Relaxed structures from a DFT study of a recoiling O atom in InGaZnO4; layered, Ga/Zn-ordered structure, axes b < a < c, bonded to 3 In and 1 Zn, 182-atom cell at 0 K, 60° from pointing at a bonded neighbour, on a line that passes 1.7 Å from the Zn atom 4.1 Å ahead

They can include metastable forms, forms that only their symmetry keeps from distorting, and reference structures, such as a clean host or a free molecule. Many lattices were held, and may come from another functional. Learned potentials proposed many of the starting structures, and made any amorphous part.

The perfect crystal (InGaZnO4), relaxed in r2SCAN with the lattice free:
{"group": "P2/m", "cell": {"a": 5.763, "b": 3.3, "c": 8.829, "beta": 103.1}, "sites": [["Ga", "2n", 0.289, 0.5, 0.3565], ["In", "1a", 0, 0, 0], ["In", "1e", 0.5, 0.5, 0], ["O", "2m", 0.1377, 0, 0.3803], ["O", "2m", 0.2895, 0, 0.8827], ["O", "2n", 0.2104, 0.5, 0.1306], ["O", "2n", 0.377, 0.5, 0.6072], ["Zn", "2m", 0.216, 0, 0.6519]]}

A supercell (26 Ga, 26 In, 104 O and 26 Zn atoms), relaxed in r2SCAN:
182
Lattice="-9.5233 -3.3002 -8.601 7.7656 -6.6004 -8.5974 3.7603 -9.9006 8.5998" pbc="T T T"
Zn -0.812 -9.903 -15.898
O -3.711 -8.251 -14.024
O -0.856 -9.901 -13.905
In 0.123 -11.551 -12.9
In -2.758 -9.9 -12.9
In 0.123 -8.251 -12.898
O 1.101 -13.201 -11.893
O 1.101 -9.901 -11.893
O -4.662 -6.6 -11.894
O -1.807 -11.551 -11.776
O -1.807 -8.251 -11.776
O 3.956 -8.251 -11.773
Zn 1.061 -16.497 -9.906
Zn 1.063 -13.204 -9.907
Zn 1.063 -9.907 -9.902
Zn -4.703 -6.6 -9.906
Zn 1.06 -6.597 -9.904
Ga -1.808 -11.553 -9.835
Ga 3.953 -11.552 -9.836
Ga -1.809 -8.251 -9.836
Ga 3.954 -8.25 -9.831
Ga -7.571 -4.947 -9.833
O 3.037 -13.202 -9.63
O -2.725 -9.902 -9.632
O 3.037 -9.9 -9.63
O -2.726 -6.6 -9.632
O 3.037 -6.601 -9.631
O 0.045 -14.851 -9.526
O 0.045 -11.552 -9.526
O 0.044 -8.251 -9.526
O 5.807 -8.25 -9.525
O -5.72 -8.25 -9.527
O -5.719 -4.95 -9.527
O 3.962 -14.851 -7.671
O -1.804 -11.551 -7.672
O 3.96 -11.552 -7.672
O -1.802 -8.25 -7.673
O 3.961 -8.251 -7.671
O -7.565 -4.952 -7.674
O -1.802 -4.951 -7.673
O 0.968 -16.502 -7.567
O 0.97 -13.201 -7.567
O -4.795 -9.9 -7.568
O 0.968 -9.902 -7.567
O 6.732 -9.9 -7.565
O -4.794 -6.599 -7.568
O 0.969 -6.599 -7.567
O 6.733 -6.601 -7.567
Ga 0.054 -14.85 -7.361
Ga 0.048 -11.553 -7.363
Ga 5.812 -11.55 -7.363
Ga 0.052 -8.251 -7.367
Ga -5.712 -8.249 -7.368
Ga 5.815 -8.249 -7.365
Ga 0.05 -4.951 -7.366
Ga -5.713 -4.948 -7.366
Zn 2.945 -16.497 -7.294
Zn -2.823 -13.205 -7.294
Zn 2.942 -13.204 -7.29
Zn -2.819 -9.898 -7.294
Zn 2.945 -9.906 -7.293
Zn -2.817 -6.598 -7.295
Zn 2.948 -6.595 -7.297
O 0.05 -14.85 -5.423
O 5.812 -14.85 -5.421
O 0.049 -11.551 -5.423
O 5.813 -11.55 -5.422
O -5.714 -8.25 -5.425
O 0.05 -8.25 -5.424
O 5.813 -8.25 -5.423
O -5.713 -4.95 -5.425
O 0.049 -4.95 -5.424
O 2.904 -16.501 -5.304
O -2.859 -13.2 -5.305
O 2.904 -13.2 -5.304
O -2.859 -9.9 -5.305
O 2.904 -9.9 -5.304
O 8.667 -9.9 -5.303
O -2.858 -6.6 -5.306
O 2.904 -6.6 -5.305
O -2.859 -3.3 -5.306
In 1.001 -16.501 -4.299
In 6.764 -16.501 -4.298
In -1.881 -14.851 -4.3
In 3.882 -14.851 -4.298
In 1.001 -13.2 -4.297
In 6.764 -13.2 -4.297
In -1.88 -11.55 -4.299
In 3.883 -11.55 -4.298
In -4.761 -9.901 -4.3
In 1.001 -9.901 -4.299
In 6.764 -9.901 -4.298
In -1.88 -8.251 -4.3
In 3.883 -8.251 -4.3
In -4.761 -6.601 -4.302
In 1.002 -6.601 -4.301
In 3.884 -4.951 -4.299
In -1.879 -4.95 -4.301
In -4.761 -3.3 -4.3
In 1.001 -3.3 -4.299
O 4.861 -16.501 -3.293
O -0.902 -13.201 -3.294
O 4.861 -13.201 -3.293
O -6.664 -9.901 -3.296
O -0.902 -9.901 -3.294
O 4.862 -9.901 -3.294
O -0.901 -6.601 -3.295
O 4.861 -6.601 -3.293
O -0.902 -3.3 -3.294
O 1.953 -14.851 -3.175
O 7.716 -14.851 -3.173
O -3.81 -11.551 -3.176
O 1.953 -11.551 -3.175
O 7.716 -11.551 -3.174
O -3.81 -8.251 -3.177
O 1.953 -8.251 -3.176
O -3.81 -4.951 -3.177
O 1.953 -4.951 -3.176
Zn -0.946 -13.206 -1.302
Zn 4.82 -13.203 -1.304
Zn -0.942 -9.895 -1.306
Zn 4.821 -9.904 -1.305
Zn -0.94 -6.598 -1.309
Zn 4.826 -6.596 -1.305
Zn -0.942 -3.304 -1.305
Ga 1.953 -14.851 -1.232
Ga 7.715 -14.853 -1.233
Ga -3.812 -11.552 -1.233
Ga 1.951 -11.55 -1.232
Ga 7.715 -11.552 -1.231
Ga -3.809 -8.252 -1.236
Ga 1.954 -8.248 -1.236
Ga 1.949 -4.951 -1.238
O -4.73 -13.2 -1.032
O 1.034 -13.202 -1.031
O 6.797 -13.202 -1.03
O -4.729 -9.901 -1.033
O 1.034 -9.899 -1.032
O 6.797 -9.902 -1.03
O 1.033 -6.601 -1.031
O 1.035 -3.299 -1.032
O 3.805 -14.851 -0.926
O 9.568 -14.85 -0.924
O -1.958 -11.55 -0.928
O 3.805 -11.551 -0.926
O -1.958 -8.249 -0.927
O 3.806 -8.25 -0.926
O -1.959 -4.95 -0.927
O 7.722 -14.851 0.928
O -3.805 -11.551 0.926
O 1.958 -11.551 0.928
O 7.723 -11.551 0.928
O 1.958 -8.249 0.927
O 1.958 -4.951 0.927
O -1.034 -13.201 1.032
O 4.729 -13.201 1.033
O -1.035 -9.901 1.032
O 4.728 -9.9 1.033
O -1.034 -6.599 1.031
Ga 9.574 -14.854 1.234
Ga -1.952 -11.551 1.233
Ga 3.812 -11.55 1.238
Ga -1.95 -8.249 1.237
Ga 3.811 -8.249 1.237
Zn 0.943 -13.205 1.305
Zn 6.705 -13.201 1.308
Zn 0.939 -9.894 1.303
Zn 0.94 -6.597 1.308
Zn 0.941 -3.305 1.307
O -1.953 -11.551 3.175
O 3.81 -11.55 3.177
O 3.81 -8.25 3.177
O 6.665 -13.201 3.296
O 0.901 -9.9 3.294
O 0.902 -6.6 3.295
In 1.88 -11.55 4.3
In 4.761 -9.901 4.301
In 1.879 -8.251 4.301
In 1.88 -4.95 4.3
O 2.858 -9.901 5.307
O 5.713 -11.551 5.426
Zn 2.815 -9.899 7.299

A supercell after a recoil (26 Ga, 26 In, 104 O and 26 Zn atoms), relaxed in r2SCAN:
182
Lattice="-9.5233 -3.3002 -8.601 7.7656 -6.6004 -8.5974 3.7603 -9.9006 8.5998" pbc="T T T"
Zn -0.764 -9.857 -15.885
O -3.734 -8.283 -13.964
O -0.825 -9.931 -13.879
In 0.167 -8.267 -12.954
In -2.746 -9.926 -12.947
In 0.089 -14.828 -12.813
In 0.142 -11.556 -12.808
O 1.13 -13.211 -11.821
O 1.094 -9.881 -11.808
O -1.801 -8.264 -11.839
O -4.608 -6.62 -11.823
O -1.807 -11.525 -11.71
O 3.963 -8.261 -11.689
Ga -1.819 -8.268 -10.008
Zn 0.913 -16.499 -9.803
Zn 1.149 -13.259 -9.829
Ga -1.764 -11.577 -9.797
Ga 3.983 -11.626 -9.782
Zn 1.063 -9.908 -9.823
Ga 3.962 -8.274 -9.764
Zn -4.671 -6.654 -9.842
Zn 1.029 -6.648 -9.822
Ga -7.536 -4.883 -9.775
O 3.145 -13.342 -9.684
O 3.047 -9.945 -9.553
O 3.001 -6.642 -9.558
O 0.07 -11.586 -9.458
O -2.698 -9.871 -9.548
O 5.824 -8.204 -9.456
O -2.668 -6.696 -9.462
O -0.011 -14.814 -9.433
O -5.671 -8.304 -9.42
O -5.685 -5.031 -9.445
O 2.717 -16.534 -9.293
O -0.097 -8.292 -9.339
O -1.838 -14.824 -7.588
O 3.969 -11.613 -7.636
O -1.786 -11.536 -7.577
O 3.968 -8.267 -7.611
O -1.744 -4.962 -7.644
O -7.541 -4.935 -7.621
O 4.013 -14.881 -7.544
O 1.016 -13.212 -7.52
Zn -2.805 -9.906 -7.496
O 0.982 -9.919 -7.498
O 6.75 -9.877 -7.507
O -4.769 -6.642 -7.465
O 0.95 -6.621 -7.539
O 6.757 -6.579 -7.483
O -4.722 -9.917 -7.355
O 0.832 -16.494 -7.347
Zn 2.869 -16.53 -7.253
Ga 0.015 -14.822 -7.295
Ga 0.083 -11.573 -7.278
Ga 5.829 -11.525 -7.283
Zn 2.978 -9.942 -7.264
Ga -5.707 -8.272 -7.288
Ga 0.055 -8.28 -7.254
Ga 5.83 -8.23 -7.339
Zn -2.78 -6.607 -7.266
Ga -5.691 -4.99 -7.289
Ga 0.094 -4.948 -7.285
Zn 2.984 -13.255 -7.178
Zn -2.828 -13.184 -7.217
Zn 2.917 -6.635 -7.218
O -1.825 -8.372 -6.939
O 0.06 -11.601 -5.353
O -5.834 -8.274 -5.384
O 5.807 -8.26 -5.386
O 0.116 -4.918 -5.353
O 2.916 -16.495 -5.271
O 5.815 -14.875 -5.318
O 0.039 -14.803 -5.344
O 5.769 -11.488 -5.327
O 2.928 -9.921 -5.263
O 0.261 -8.181 -5.339
O -2.808 -6.374 -5.316
O -5.731 -4.968 -5.341
O -2.795 -13.168 -5.241
O 2.918 -13.223 -5.205
O 8.65 -9.879 -5.227
O 2.934 -6.588 -5.234
O -2.816 -3.244 -5.217
In -1.768 -8.097 -4.487
In 0.997 -16.493 -4.355
In 6.75 -13.191 -4.286
In 1.037 -9.903 -4.256
In 3.887 -8.259 -4.263
In -4.739 -6.605 -4.325
In 6.76 -16.517 -4.213
In -1.86 -14.862 -4.224
In 3.898 -14.877 -4.205
In 1.033 -13.22 -4.203
In 3.887 -11.55 -4.208
In -4.895 -9.918 -4.166
In 6.75 -9.887 -4.227
In 1.075 -6.557 -4.17
In -1.842 -4.872 -4.21
In 3.909 -4.946 -4.238
In -4.742 -3.315 -4.235
In 1.031 -3.276 -4.216
In -1.833 -11.64 -4.062
O -3.699 -8.324 -3.707
O -0.945 -9.843 -3.51
O -3.847 -11.58 -3.297
O -0.864 -6.559 -3.275
O 4.905 -6.616 -3.258
O 4.835 -16.563 -3.212
O -0.855 -13.263 -3.174
O 4.868 -13.2 -3.224
O -6.739 -9.894 -3.179
O 4.853 -9.873 -3.205
O -0.857 -3.261 -3.197
O 1.952 -14.919 -3.092
O 7.675 -14.853 -3.083
O 1.949 -11.548 -3.109
O 7.681 -11.537 -3.103
O 2.002 -8.254 -3.082
O -3.796 -4.954 -3.115
O 2.016 -4.911 -3.081
O -2.911 -9.82 -1.79
Zn 4.805 -6.63 -1.333
Zn -0.869 -6.497 -1.308
Ga 2.006 -14.881 -1.153
Zn -0.846 -13.332 -1.183
Zn 4.821 -13.176 -1.246
Ga 1.92 -11.533 -1.164
Ga 7.679 -11.537 -1.172
Zn -1.056 -9.855 -1.25
Zn 4.806 -9.881 -1.233
Zn -0.911 -3.258 -1.201
Ga 7.652 -14.874 -1.143
Ga -3.718 -11.365 -1.122
Ga 1.932 -8.253 -1.141
Ga 1.98 -4.909 -1.132
O 1.106 -13.235 -0.978
O -4.651 -13.105 -0.99
O 0.963 -9.892 -1.03
O 6.783 -9.87 -0.952
O 1.077 -6.564 -0.986
O 1.07 -3.25 -0.98
O 3.854 -14.858 -0.896
O 6.786 -13.191 -0.939
O 3.788 -11.523 -0.862
Ga -3.687 -8.404 -0.948
O 9.497 -14.881 -0.82
O 3.811 -8.22 -0.8
O -1.928 -4.91 -0.845
O -1.809 -11.769 -0.745
O -1.768 -7.987 -0.62
O 7.657 -14.871 1.012
O -3.725 -11.524 1.041
O 1.944 -11.533 0.974
O 1.94 -8.252 0.976
O 1.966 -4.925 0.962
O 4.725 -13.184 1.078
O -1.02 -9.909 1.129
O 4.724 -9.891 1.13
O -0.949 -13.302 1.213
Ga 9.521 -14.864 1.292
Ga -1.861 -11.609 1.257
Ga 3.798 -11.543 1.287
Ga -1.864 -8.201 1.322
Ga 3.797 -8.245 1.31
Zn 1.002 -13.226 1.401
Zn 6.698 -13.183 1.379
Zn 0.912 -9.903 1.392
Zn 0.969 -6.572 1.391
O -0.973 -6.507 1.364
Zn 0.955 -3.271 1.385
O -1.897 -11.578 3.241
O 3.815 -11.547 3.233
O 3.76 -8.228 3.241
O 6.688 -13.188 3.368
O 0.903 -9.892 3.383
O 0.916 -6.598 3.392
In 4.758 -9.909 4.306
In 1.89 -11.522 4.404
In 1.835 -8.252 4.408
O 2.875 -9.881 5.382
O 5.746 -11.521 5.479
Zn 2.885 -9.841 7.366
